Task: estimate the LDA on r2SCAN+rVV10 geometries result for a substrate-free film of 10 cation layers cut parallel to (001) from crystalline TiO$_2$ of the α-PbO$_2$ structure type (Pbcn) (indices defined for lattice constants 4.5, 5.5, 4.9 Å, nothing adsorbed) (remark: not checked against measurements; these methods wrongly put other TiO2 phases below rutile).
Answer: energy above the bulk P42/mnm rutile phase 196.7 meV per cation and energy of the parent bulk crystal relative to bulk rutile (P42/mnm) -28.2 meV per cation